DFT-r2SCAN predicts that tetragonal MnLi3Sb2 (space group I-42d, no. 122) has a density of 3.93 g cm⁻³, a signed distance to the hull of all other phases (positive above) of 57 meV/atom, a cohesive energy Ec of 2.70 eV/atom and a DOS(EF) of 0.24 per eV per atom.
DFT-r2SCAN gives tetragonal Au2MgO4 (space group I41, no. 80) a density of 9.61 g cm⁻³ and a cohesive energy Ec of 3.82 eV/atom.
DFT-r2SCAN predicts that orthorhombic CuLaSiS4 (space group Ama2, no. 40) has a density of 3.96 g cm⁻³, a signed distance to the hull of all other phases (positive above) of 17 meV/atom and a cohesive energy Ec of 4.81 eV/atom.
r2SCAN+rVV10 predicts that CsKO2 (space group P-62m) has a density of 4.07 g cm⁻³, a signed distance to the hull of all other phases (positive above) of 31 meV/atom and a cohesive energy Ec of 3.05 eV/atom.
DFT-PBE gives Ti2NSe (space group P63/mmc) a density of 5.93 g cm⁻³, a signed distance to the hull of all other phases (positive above) of 40 meV/atom, a cohesive energy Ec of 6.01 eV/atom and a DOS(EF) of 0.44 per eV per atom.
DFT-r2SCAN predicts that orthorhombic NbCu2KS4 (space group Ama2, no. 40) has a density of 3.41 g cm⁻³, a signed distance to the hull of all other phases (positive above) of -8 meV/atom and a cohesive energy Ec of 4.36 eV/atom.
DFT-r2SCAN gives tetragonal Sc2Ba3O5Cl2 (space group I4/mmm, no. 139) a density of 4.96 g cm⁻³, a signed distance to the hull of all other phases (positive above) of -16 meV/atom and a cohesive energy Ec of 5.95 eV/atom.
DFT-r2SCAN predicts that orthorhombic BiLuF6 (space group Pmn21, no. 31) has a density of 7.98 g cm⁻³, a signed distance to the hull of all other phases (positive above) of 2 meV/atom and a cohesive energy Ec of 4.99 eV/atom.
DFT-r2SCAN predicts that hexagonal InCdSr (space group P63/mmc, no. 194) has a density of 5.89 g cm⁻³, a cohesive energy Ec of 2.25 eV/atom and a DOS(EF) of 0.41 per eV per atom.
r2SCAN+rVV10 gives monoclinic MgSnO4H2 (space group P21, no. 4) a density of 4.89 g cm⁻³, a signed distance to the hull of all other phases (positive above) of 17 meV/atom and a cohesive energy Ec of 4.58 eV/atom.
DFT-r2SCAN gives double perovskite ReNiSr2O6 a density of 7.08 g cm⁻³, a signed distance to the hull of all other phases (positive above) of 8 meV/atom, a cohesive energy Ec of 5.61 eV/atom and a DOS(EF) of 0.22 per eV per atom.
r2SCAN+rVV10 predicts that Cs3AlCl6 (space group C2/m) has a density of 3.09 g cm⁻³ and a cohesive energy Ec of 3.54 eV/atom.
DFT-r2SCAN predicts that Mo2Mn4GaAl (space group R-3m) has a density of 7.32 g cm⁻³, a cohesive energy Ec of 3.93 eV/atom and a DOS(EF) of 0.44 per eV per atom.
r2SCAN+rVV10 predicts that orthorhombic MnSrSb2 (space group Imm2, no. 44) has a density of 5.72 g cm⁻³ and a cohesive energy Ec of 3.51 eV/atom.
r2SCAN+rVV10 predicts that orthorhombic Rb4CsCl5 (space group Pmmn, no. 59) has a density of 2.91 g cm⁻³, a signed distance to the hull of all other phases (positive above) of 50 meV/atom and a cohesive energy Ec of 3.31 eV/atom.
DFT-r2SCAN predicts that cubic Ga6FeLa2 (space group Fm-3m, no. 225) has a density of 6.92 g cm⁻³, a signed distance to the hull of all other phases (positive above) of 59 meV/atom, a cohesive energy Ec of 3.84 eV/atom and a DOS(EF) of 0.32 per eV per atom.
DFT-PBE predicts that cubic Hf3GeO8 (space group P-43m, no. 215) has a density of 9.32 g cm⁻³, a signed distance to the hull of all other phases (positive above) of 14 meV/atom and a cohesive energy Ec of 6.98 eV/atom.
r2SCAN+U gives rhombohedral Os2NiO6 (space group R3, no. 146) a density of 8.95 g cm⁻³ and a signed distance to the hull of all other phases (positive above) of 101 meV/atom.
r2SCAN+rVV10 predicts that rhombohedral BiLuNa2S4 (space group R-3m, no. 166) has a density of 5.19 g cm⁻³, a signed distance to the hull of all other phases (positive above) of 6 meV/atom and a cohesive energy Ec of 4.20 eV/atom.
r2SCAN+U gives orthorhombic Mn2CaCl6 (space group Pnnm, no. 58) a density of 2.75 g cm⁻³ and a signed distance to the hull of all other phases (positive above) of 19 meV/atom.
r2SCAN+rVV10 gives tetragonal CuTlO (space group P4/nmm, no. 129) a density of 8.63 g cm⁻³ and a cohesive energy Ec of 3.60 eV/atom.
optB86b-vdW predicts that K4PdS3 (space group Immm) has a density of 2.87 g cm⁻³.
r2SCAN+rVV10 gives FeOCl-type TiNBr a density of 4.31 g cm⁻³ and a cohesive energy Ec of 5.37 eV/atom.
DFT-r2SCAN gives rhombohedral Ti2CrLiO6 (space group R3, no. 146) a density of 4.22 g cm⁻³, a signed distance to the hull of all other phases (positive above) of 13 meV/atom and a cohesive energy Ec of 6.11 eV/atom.